amorphous gallium-zinc oxide (1:1 Ga:Zn), O atom (bonded to 1 Ga and 2 Zn; 3.06 Å from the defect) at interstitial H (charge -1; as H on metal; nearest metals Zn at 1.6 Å, Zn at 1.8 Å, Ga at 2.9 Å, Zn at 3.2 Å and Zn at 3.3 Å) by LAK on r2SCAN geometries (remark: such values missed their lab check; a learned potential made the glass; usually not the lowest form at this charge) → quadrupole coupling C_Q of ¹⁷O 3.30 MHz
otherwise H-terminated diamond (110) surface, reaction BH3(g) → BH2* + H* (dissociative adsorption) at two bonded surface atoms (bare C and bare C), A = 1.07 nm² per surface cell by ωB97M-V//r2SCAN+rVV10 (remark: not checked against measurements) → adsorption energy before reaction (negative if bound) -1.48 eV, reaction energy (from the separated reactants to the product) -3.37 eV